{"compound": "BaIn₂O₄", "space_group": "P2₁/m", "system": "-1.6% biaxial strain parallel to (100)", "method": "r2SCAN", "first-shell In bond distance (max.) [Å]": 2.260, "strain along the (100) plane normal [%]": 1.074}
{"compound": "TiCo₅", "space_group": "F-43m", "system": "in the HfCo₅ lattice", "method": "r2SCAN", "remark": "doubtful", "DOS near EF (about ±0.2 eV) [states/eV per atom]": 1.121, "spin polarization near the Fermi level [%]": -53.99, "isotropic shear modulus μ (Hill approximation) [GPa]": 62.53, "VRH-averaged elastic modulus E [GPa]": 163.0, "elastic stiffness coefficient c11 [GPa]": 185.4, "elastic stiffness coefficient c12 [GPa]": 114.5}
{"compound": "Sn₄PbSe₅", "space_group": "I4/m", "method": "PBEsol", "mean atomic volume [Å³/atom]": 26.7}
{"compound": "Y₂PbC", "space_group": "P6₃/mmc", "method": "HISS", "mean atomic volume [Å³/atom]": 22.7}
{"compound": "NbAg7", "space_group": "Fm-3m", "method": "WC", "E_form [eV/atom]": 0.31}
{"compound": "LiAg₂TaSe₄", "space_group": "I-4", "system": "[100] axis strained uniaxially by -1.5%", "method": "SG4", "remark": "doubtful", "directionally averaged hole effective mass (harmonic mean) [m_0]": 0.803}
{"compound": "InAsS₄", "space_group": "I-4", "method": "PBEsol", "E_form [eV/atom]": -0.21}
{"compound": "ZnAlSbSe", "space_group": "R3m", "method": "PBEsol", "mean atomic volume [Å³/atom]": 25.9}
{"compound": "Sc₂S₂Se", "space_group": "Immm", "system": "+4.5% [001]/[100] shear strain", "method": "HSE06", "calculated bandgap energy [eV]": 2.19}
{"compound": "Pd7Ni2Sn2Sb", "space_group": "P-3m1", "system": "at 8 GPa", "method": "PBEsol", "DOS near EF (about ±0.4 eV) [states/eV per atom]": 0.502}
{"compound": "TaMnNi₅Rh", "space_group": "Pmmm", "system": "[010] axis strained uniaxially by -0.8%", "method": "PBEsol", "DOS near EF (about ±0.2 eV) [states/eV per atom]": 0.771, "spin polarization near the Fermi level [%]": 6.44, "max. atomic spin moment ms [μB]": 3.299, "strain energy Es [meV atom⁻¹]": 0.751, "σ (uniaxial, tension positive) [GPa]": -2.391}
{"compound": "CaN₆", "space_group": "Fddd", "system": "biaxially strained by -3.6% in the (100) plane, cell otherwise fixed", "method": "LDA", "remark": "doubtful", "directionally averaged hole effective mass (harmonic mean) [m_0]": 5.186}
{"compound": "Ru2Pd8Ga", "space_group": "C2/m", "method": "PBEsol", "average nearest-neighbor distance at the 12-coordinate Ru site [Å]": 2.704}
{"compound": "LiSc₂BiO₆", "space_group": "R3", "system": "-2.25% biaxial strain parallel to (0001)", "method": "r2SCAN", "mean atomic volume [Å³/atom]": 11.6}
{"compound": "cinnabar (HgS)", "space_group": "P3221", "method": "PBEsol+D3(BJ)", "directionally averaged hole effective mass (harmonic mean) [m_0]": 0.909}
{"compound": "KInSe₂", "space_group": "I-42d", "method": "PET-MAD-S 1.6+D3(BJ) (machine-learned potential)", "remark": "doubtful: the cell is unstable against strain in DFT", "elastic stiffness coefficient c11 [GPa]": 60.99, "elastic stiffness coefficient c12 [GPa]": 22.87, "elastic stiffness coefficient c13 [GPa]": 16.32, "elastic stiffness coefficient c33 [GPa]": 19.82, "elastic stiffness coefficient c44 [GPa]": 9.73}
{"compound": "ScAuGa", "space_group": "P-62m", "method": "SevenNet-0 (machine-learned potential)", "remark": "without LO-TO splitting", "highest-frequency Γ mode without LO–TO splitting [cm^-1]": 188}
{"compound": "zinc monoselenide (ZnSe)", "space_group": "P4₂/mnm", "measured": "ZnSe (F-43m): band gap = 2.82 eV", "method": "HLE17", "calculated bandgap energy [eV]": 2.28}
{"compound": "C₄Cl₃CoO₄Pb", "space_group": "R3", "method": "rev-vdW-DF2", "remark": "doubtful", "directionally averaged hole effective mass (harmonic mean) [m_0]": 6.200}
{"compound": "YAg5", "space_group": "C2/m", "method": "r2SCAN+SOC", "remark": "doubtful: it includes the strain energy of another functional's geometry", "E_form [eV/atom]": -0.11}
{"compound": "Ba₃FeSn₂O₉", "space_group": "P-3m1", "system": "uniaxial ε_[11-20] = +1.6%, ε⊥ = 0", "method": "HSE06", "net spin moment [μB per atom]": 0.27}
{"compound": "dimercury sulfate (Hg₂SO₄)", "space_group": "P2/c", "method": "rev-vdW-DF2", "directionally averaged hole effective mass (harmonic mean) [m_0]": 0.498}
{"compound": "BeZnHgSe₃", "space_group": "Cm", "method": "MACE-MPA-0 (machine-learned potential)", "remark": "without LO-TO splitting", "highest-frequency Γ mode without LO–TO splitting [cm^-1]": 473}
{"compound": "HfCoNiSi₃", "space_group": "R3m", "method": "HSE06", "calculated bandgap energy [eV]": 0.00}